crystal; space group; case; functional; remark; highest optical phonon frequency at Γ [cm^-1]
Al2Au4ScTi; #123; -; DFT-r2SCAN; without LO-TO splitting; 270
AuInNiPd; #47; -2% biaxial strain in the (001) plane; DFT-PBEsol; without LO-TO splitting; 217